Compound & System & Method & Remark & (+/0) CTL below the CBM [eV] & (0/-) CTL below the CBM [eV] & (+/0) CTL above the VBM [eV] & (0/-) CTL above the VBM [eV] \\
\hline
nitrogen-on-oxygen substitutional defect in InGaZnO4 (amorphous, 3 K/ps cooling) & where the host O had bonds of 1.87 Å to Ga, 2.06 Å to Zn and 2.12 Å to In & r2SCAN meta-GGA & a learned potential made the glass; not checked against measurements, and a related check on crystals missed; a single hole may be bound too weakly; one site in one model & 0.86 & 0.88 & 0.49 & 0.47 \\